formula & space group & method & remark & net moment [μB per atom] \\
\hline
lithium calcium nitride Li$_{6}$Ca$_{2}$N & #123 & r²SCAN+rVV10 & - & 0.0 \\
lithium dysprosium magnesium germanide Li$_{2}$Dy$_{3}$Mg$_{4}$Ge$_{5}$ & #166 & r2SCAN & 4f moments left out & 0.0 \\
LuAsO$_{4}$ & #13 & HSE06 & - & 0.0 \\
MgSiF6 & P312 & r2SCAN & - & 0.0 \\
Rb2Hg & Fm-3m & PBE & - & 0.0 \\
Y2Fe9S8 & C2/m & r2SCAN & - & 1.5 \\
cubic antiperovskite Ca$_{3}$AsN & - & r²SCANh & - & 0.0 \\
AuTeI & #14 & r²SCAN+D3 & - & 0.0 \\
copper manganese sulfide Cu$_{2}$MnS$_{2}$ & #164 & r²SCAN+rVV10 & - & 0.0 \\
AlP$_{3}$O$_{9}$ & #155 & r²SCAN+rVV10 & - & 0.0 \\
ordered K$_{2}$Mg$_{0.5}$Zn$_{0.5}$Si & #12 & r2SCAN & - & 0.0 \\
lithium manganese gallium fluoride LiMnGaF$_{6}$ & #102 & r²SCAN+U & the magnetic order is undecided & 0.6 \\